DFT results

an independent-particle absorption spectrum (r2SCAN, shifted to HSE06's gap) gives rhombohedral CaAl$_{2}$P$_{2}$ (space group R$\bar{3}$m) an ion-clamped dielectric constant within the independent-particle approximation (IPA) of 8.75, an IPA birefringence Δn(0) in the static limit of 0.113, a static refractive index in the independent-particle approximation of 2.96, a spread in the absorption edge across light polarizations of 0.04 eV and a theoretical blueshift of the optical absorption onset from the electronic band gap of 1.57 eV.
DFT-r2SCAN gives V2IrB2 (space group Cmmm) a ρ of 10.46 g cm⁻³, a cohesive energy (E$_{coh}$) of 6.52 eV atom⁻¹ and a N(E$_{F}$) of 0.58 per eV per atom.
DFT-r2SCAN gives cubic NiAs$_{2}$ a volume-normalized absorption cross-section of a small spherical particle in water, averaged over λ = 700–1350 nm of 2.2 μm² per μm³ and a volume-normalized absorption cross-section of a small spherical particle in water, averaged over λ = 400–700 nm of 7.4 μm² per μm³.
DFT (LDA) predicts that tetragonal PuCl$_{2}$ (space group P4$_{2}$/mnm) has an inverse absorption coefficient α⁻¹ at 30.4 nm from time-dependent density functional theory of 30.1 nm, an inverse absorption coefficient α⁻¹ at 58.4 nm from time-dependent density functional theory of 12.4 nm, a reflectance at a wavelength of 30.4 nm from time-dependent density functional theory of 0.59 %, a reflectance at a wavelength of 58.4 nm from time-dependent density functional theory of 4.4 % and an attenuation length at λ = 30.4 nm normalized to its value at λ = 58.4 nm of 2.4.